Simulation summary

PBEsol run on SnGeSb2 [#164] (remark: doubtful: it includes the strain energy of another functional's geometry) finished: enthalpy of mixing ΔH_mix from the P63/mmc end members GeSb and SnSb = 5.459 meV per atom